Simulation summary

Compound  Symmetry  Case  Method  Remark  ¹⁷O HFC principal value Aii (lowest in magnitude) [MHz]  ¹⁷O A-tensor eigenvalue of intermediate magnitude [MHz]  ¹⁷O principal hyperfine coupling constant (largest in magnitude) [MHz]  Core correction A1c to the ¹⁷O Fermi-contact hyperfine coupling [MHz]
HfO2  Pca21  H_i–Mg_Hf pair, charge 0, spin 1/2, about C1 symmetry, nucleus: O with 3 Hf at 2.05 to 2.15 Å, 2.76 Å from the atom with the most spin  HSE06  this charge is never the stable one; the electron may be partly the host's own  -1.12  -1.23  -14.5  3.47
monoclinic ZrO2  -  O_i–Si_Zr pair, charge -1, spin 1/2, about C1 symmetry, nucleus: O with 1 O at 1.99 Å and 3 Zr at 2.16 to 2.17 Å, 1.99 Å from the atom with the most spin  HSE06  this charge is never the stable one  11.0  11.8  -220  66.8
alpha-Al2O3  R-3c  Mo_i, charge +2, spin 1, about S6 symmetry, nucleus: O with 4 Al at 1.87 to 1.97 Å, 4.25 Å from the atom with the most spin, mean of 6 alike  HSE06  -  -0.24  -0.29  -0.95  0.08